DFT results

Crystal & Symmetry & System & Method & Remark & Highest phonon wavenumber at q = 0 (without LO–TO splitting) [cm⁻¹] \\
\hline
Zn3Ag & Cmmm & - & hybrid DFT (HSE06) & without LO-TO splitting & 185 \\
Rh₂MgSi & P4/mmm & - & DFT-PBEsol & without LO-TO splitting & 383 \\
AlCuCOCl₄ & P1̄ & - & PET-OMat-S+D3(BJ) (machine-learned potential) & without LO-TO splitting & 2123 \\
ordered Rb₀.₅K₀.₅BrF & Cmcm & +3% equibiaxial strain in (100), other strain components zero & DFT-PBEsol & without LO-TO splitting & 277 \\
Cs₂PoBrCl₅ & I4mm & - & DFT-PBEsol & without LO-TO splitting & 273 \\
AlB2-type CrB2 & P6/mmm & +0.75% shear strain between [1-100] and [11-20] & MACE-MPA-0 (machine-learned potential) & without LO-TO splitting & 923 \\
AlGa₂B₂Sb₅ & R3m & - & DFT-PBEsol & without LO-TO splitting & 563 \\
AuScMg₂ & P4mm & - & PET-OMat-S (machine-learned potential) & without LO-TO splitting & 241 \\
ordered Cd₀.₅Zn₀.₅SnAs₂ & I4̄ & - & DFT-PBEsol & without LO-TO splitting & 228 \\
Sn₂Al₃RhY₃ & P6̄2m & - & HSE12s & without LO-TO splitting & 335 \\
Bi₃SbS₃Te₃ & Pm & -2.4% [010] uniaxial strain & SevenNet-0+D3(BJ) (machine-learned potential) & without LO-TO splitting & 215 \\
TiTeSe₂S₂ & P1̄ & +2.4% isotropic strain within the (100) plane & r2SCAN+D3(BJ) & without LO-TO splitting & 315 \\